DFT results

| compound | case | functional | result |
|---|---|---|---|
| tantalum(IV) sulfide | free-standing 2D crystal, parallel-stacked bilayer, S on top of S | PBE+D3(BJ) | DOS within ~0.2 eV of E_F 0.750 states/eV per atom; interlayer binding energy E_b of the two sheets 0.363 J m-2 |
| niobium disulphide | free-standing 2D crystal | r2SCAN meta-GGA | DOS within ~0.2 eV of E_F 0.854 states/eV per atom |